Calculated properties

When SiCl₂OCH(CH₃)₂(ads) on Si-terminated TiSi₂(111), C54 phase is calculated with rev-vdW-DF2, the longest Si-Cl bond length within the adsorbate is 2.12 Å.